First-principles data

We ran r2SCAN on Cd substituting for In in Sc3Ru2In3 in P-62m (1 in 9) and found that its unit-cell parameter a is 7.423 Å, its cell length c is 3.290 Å, its average distance from the impurity site to the 12 nearest atoms is 3.109 Å and its volume change per atom is -0.165 %. We ran HSE06 on Cd incorporated on the Hg sublattice (5-fold site) in HgTeO$_{3}$ (mercury(II) tellurite) in #2 (on 1 of 8 sublattice sites) and found that its unit-cell parameter a is 6.303 Å, its length of lattice vector b is 7.486 Å, its cell length c is 7.709 Å, its average distance from the impurity site to the 5 nearest atoms is 2.287 Å and its volume change per atom is -0.661 %. We ran r2SCAN on TaNbIn in #107 and found that its unit-cell parameter a is 3.495 Å and its cell length c is 9.449 Å. We ran r2SCAN on Ba$_{2}$PtAs$_{2}$ in #12 and found that its unit-cell parameter a is 12.17 Å, its length of lattice vector b is 4.295 Å, its cell length c is 11.71 Å, its theoretical density is 7.091 g/cm^3, its mean NN distance is 2.839 Å and its β angle of the conventional unit cell is 108.6 °. When Ni incorporated on the Co sublattice (site 1 of 7) in Co$_{7}$Ag$_{5}$Cu$_{2}$ in #156 (3.57% Ni-doped) is calculated with r2SCAN (remark: doubtful: the cells may differ in a second way, such as a distortion that only some of them made, so their differences needn't come from the stated change), the unit-cell parameter a is 2.673 Å, the cell length c is 30.29 Å, the average distance from the impurity site to the 12 nearest atoms is 2.626 Å and the volume change per atom is 0.202 %. When La incorporated on the Ba sublattice in Ba$_{2}$BiI in #166 (on 1 of 14 sublattice sites) is calculated with r2SCAN, the unit-cell parameter a is 5.094 Å, the cell length c is 24.65 Å, the average distance from the impurity site to the 6 nearest atoms is 3.448 Å and the volume change per atom is -2.820 %. When Cd incorporated on the Ge sublattice (next to 6 Pd and 3 Ti) in TiPdGe in #189 (on 1 of 9 sublattice sites) is calculated with r2SCAN, the unit-cell parameter a is 6.620 Å, the cell length c is 3.749 Å, the average distance from the impurity site to the 9 nearest atoms is 2.708 Å and the volume change per atom is 1.702 %. When Ta substituting for Cr in C15 NbCr2 in Fd-3m (1 in 16) is calculated with r2SCAN, the unit-cell parameter a is 6.966 Å, the average distance from the impurity site to the 6 nearest atoms is 2.561 Å and the volume change per atom is 2.306 %.